compound & symmetry & case & method & remark & result \\
\hline
monoclinic Ga$_2$NP(010) surface & Cm & 8.8 Å film & HSE & - & mean distance to the nearest neighbour 2.020 Å; distance between the film's outermost nuclei 7.966 Å; shortest distance between two atoms 1.852 Å \\
Zr4AlC2Sb & P-6m2 & (11-20) surface, 5.0 Å film & r²SCAN & - & surface energy 1.89 J/m2 \\
monoclinic ordered Cs$_{0.4}$Li$_{0.6}$At & C2/m & - & PET-MAD-S 1.6 (machine-learned potential) & doubtful: it relaxed to a cell whose proportions differ from the given one's by over 8% & lowest optical phonon at the zone centre (negative if imaginary) -51.77 cm⁻¹ \\
monoclinic intermetallic Pt$_7$Cu$_5$ & C2/m & - & GGA-PBEsol & - & bulk modulus 236 GPa \\
Zn2SSe & Pmn21 & - & HSE & - & calculated band gap 2.64 eV \\
orthorhombic barium gallium oxide (BaGa$_4$O$_7$) & Pmn2$_1$ & Ge at the Ga position (site 1 of 2), 12.5% Ge & r²SCAN & - & lattice constant a 13.13 Å; lattice constant b 5.270 Å; lattice constant c 5.055 Å; mean distance from the doped site to its 4 nearest neighbours 1.781 Å; change in volume per atom 2.226 % \\
tetragonal scandium copper silicide (ScCu$_6$Si$_2$) & P4/mmm & Lu at the Sc position, 1 in 4 & r²SCAN & - & lattice constant a 3.873 Å; lattice constant c 7.966 Å; mean distance from the doped site to its 16 nearest neighbours 3.041 Å; change in volume per atom 0.812 % \\
orthorhombic cesium magnesium cadmium arsenide (CsMg$_3$CdAs$_3$) & Pmm2 & neutral As-on-Mg antisite defect (site 1 of 3), 32-atom cell & r²SCAN & - & mean outward shift of the defect site's first shell of neighbours 0.110 Å; largest shift of a host atom 0.169 Å \\
UAu2Al2 & Cmme & (110) surface, 4.3 Å film & DFT-LDA & not the ground state; doubtful: the result may have an error that comes from the set-up or the analysis & largest spin moment on one atom 2.292 μB \\
orthorhombic intermetallic WPd$_4$Au(110) surface & Pmmm & 6.8 Å film & r²SCAN & - & density of states within about 0.2 eV of the Fermi level 0.573 states/eV per atom \\
M'-LuTaO$_4$ & P2/c & - & r²SCAN & - & mean distance from Lu to its 6 nearest neighbours 2.278 Å \\
rhombohedral ordered InP$_{0.375}$As$_{0.625}$ & R3m & neutral In vacancy (site 5 of 8), 48-atom cell & MS-PBEl & doubtful: the moment doesn't fit the electron count, so bands are partly filled on this k-mesh & net spin moment of the cell 1.984 μB; largest spin moment on one atom 0.272 μB \\
tetragonal Sc$_3$SiN(100) surface & P4/mbm & 6.0 Å film & GGA-PBEsol & - & density of states within about 0.2 eV of the Fermi level 1.157 states/eV per atom \\
tetragonal intermetallic Ir$_3$CuAl$_4$ & P4/mmm & - & BEEF-vdW & doubtful: it includes the strain energy of another functional's geometry & formation energy -0.76 eV/atom \\
rhombohedral VTi$_3$C$_3$N(11$\bar{2}$0) surface & R3m & 7.5 Å film & HISS & - & calculated band gap 0.00 eV \\
cubic ordered TaW$_{0.5}$Mo$_{0.5}$ & F$\bar{4}$3m & Nb at the Mo position, 1 in 8 & HSE & - & substitution energy 0.14 eV \\
CsKMgPb & Ama2 & Na substituting for K, 1 in 8 & r²SCAN & - & lattice constant a 6.759 Å; lattice constant b 9.112 Å; lattice constant c 11.61 Å; mean distance from the doped site to its 15 nearest neighbours 4.223 Å; change in volume per atom -0.729 % \\
ScRh4Ga3 & R-3m & neutral Sc-on-Rh antisite (14-fold site), 32-atom cell, from the pure elements & HSE & doubtful: it includes the strain energy of another functional's geometry & formation energy 1.51 eV \\
monoclinic PtSSe & C2/m & atomically thin sheet, 4 layers & DFT-LDA & - & ionization potential 5.48 eV \\
trigonal NiTeS & P3m1 & atomically thin sheet, 4 layers & HSE06+D3(BJ) & - & calculated band gap 0.00 eV \\
Pt2AuCu9 & P4/mmm & neutral Cu vacancy (site 2 of 4), 48-atom cell & r²SCAN & - & mean outward shift of the defect site's first shell of neighbours -0.028 Å; largest shift of a host atom 0.042 Å \\
α-Sr$_2$VO$_4$ & I4/mmm & - & WC & - & density of states within about 0.4 eV of the Fermi level 0.285 states/eV per atom; spin polarisation near the Fermi level 77.19 %; largest spin moment on one atom 0.782 μB \\
MnAlTe4 & P2/m & - & r2SCAN+rVV10 & - & volume 26.9 Å³/atom \\
orthorhombic barium lead tantalum oxide (BaPbTa$_2$O$_6$) & Cmmm & S at the O position (6-fold site), 1 in 18 & r²SCAN & - & lattice constant a 5.752 Å; lattice constant b 5.781 Å; lattice constant c 8.446 Å; mean distance from the doped site to its 2 nearest neighbours 2.271 Å; change in volume per atom 3.588 % \\